Calculated properties

Formula; Symmetry; Case; Method; Vacuum work function [eV]
intermetallic Mn3Ga2Al(100); Cmmm, No. 65; film thickness 7.6 Å; DFT-PBEsol; 4.54